HISS run on oxygen vacancy with incorporated hydrogen near the interface between amorphous ZrO2 and the amorphous Al2O3 beneath it, 5.4 Å into the amorphous ZrO2 from interface 1 (remark: one site in one model; a metastable level in HSE06; the passivant doesn't stay bonded at the defect; the same calculation in HSE06 missed its lab check) finished: Fermi level above the amorphous ZrO2 VBM at which charge states +2 and +1 have equal formation energy = 2.72 eV